With ωB97X-D3(BJ), we obtain for the gas-phase protolysis MoCp2Cl2 + HCl → MoCpCl3 + CpH a new Mo–Cl bond length in the first product of 2.31 Å, a Mayer's bond order for the new molybdenum-chlorine bond in the first-listed product of 1.04, a partial atomic charge (Hirshfeld) on Mo in product 1 of 0.55 e, a d(H–C) of the new bond in the second product of 1.11 Å and a BO_Mayer(H–C) of the new bond in product 2 of 0.92.